Si2GeO6 (space group C222, #21) by MACE-MPA-0 (machine-learned potential) (remark: doubtful: the cell and its end members may not have kept one structure) -> enthalpy of mixing ΔH_mix from the P6422 end members SiO2 and GeO2 4.014 meV per atom